LAK gives InGaAs2 (R-3m) (remark: doubtful: it includes the strain energy of another functional's geometry) a ΔHf of 0.03 eV per atom.
Experiment gives Ru (P63/mmc) a longitudinal speed of sound of 6.534 km/s (298 K) and a Debye temperature of 600 K (0 K). Experiment gives Ru (hcp, P63/mmc) a transverse speed of sound of 3740 m/s. MACE-MPA-0 (machine-learned potential) gives Ru (Fm-3m) a speed of sound (longitudinal, polycrystalline) of 7.131 km/s, a transverse sound velocity vt of the polycrystalline aggregate of 4.238 km/s and a θD^el of 579.1 K.